First-principles data

- In3NPAs (No. 44), +4.5% shear, axes [010] and [001]: GGA-PBE energy relative to the unstrained cell 5.580 meV/atom, shear stress 1.687 GPa